r2SCAN gives an O atom (bonded to 2 In and 1 Ga; 3.36 Å from the defect) at interstitial H (charge -1; as a hydroxyl; nearest metals Ga at 2.4 Å, Zn at 2.5 Å, Ga at 3.1 Å, Ga at 3.6 Å and Zn at 3.6 Å) in a-InGaZnO₄ (low density, 5.24 g/cc) (remark: such values missed their lab check; a learned potential made the glass; it may ionize in a larger cell; metals trap two of the electrons, and in HSE06 such forms are almost never as stable as charge +1; includes a lasting rearrangement of the glass) a C_Q (e²qQ/h) of ¹⁷O of 3.85 MHz and a quadrupole asymmetry parameter η of 0.81.